Computed values

Calculations on Sb3SiTi3Zr2 in P63/mcm, hexagonal with r2SCAN+rVV10 yield a ΔHf of -0.70 eV atom⁻¹.
Calculations on AlCu5Mn2 in P4/mmm, tetragonal with r²SCAN yield a ΔHf of -0.11 eV atom⁻¹.
Calculations on lead bromide in P-62m, hexagonal with HSEsol yield a ΔHf of -0.94 eV atom⁻¹. When PbBr2 (orthorhombic, Pnma) is measured, the formation enthalpy is -278.7 kJ/mol (298 K).
Calculations on HfNi2Zr in Amm2, orthorhombic with GGA-PBEsol yield a ΔHf of -0.49 eV atom⁻¹.
Calculations on FeNi3 in P63/mmc, hexagonal with GGA-PBE yield a ΔHf of -0.08 eV atom⁻¹.
With r2SCAN+U, we obtain for Co2Cs3Fe3O10 in C2, monoclinic a ΔHf of -1.50 eV atom⁻¹.
Calculations on Al2SiO5 in C2/c with GGA-PBE yield a ΔHf of -2.81 eV atom⁻¹. When Al2SiO5 (sillimanite, Pnma) is measured, the formation enthalpy is -2587.8 kJ/mol (298 K).
Calculations on BiGdRh in Pnma, orthorhombic with GGA-PBE yield a ΔHf of -0.72 eV atom⁻¹.